{"compound": "In2PAs", "space_group": "R3m", "system": "+1% biaxial strain in the (0001) plane", "method": "r2SCAN", "out-of-plane strain normal to (0001) [%]": -0.574}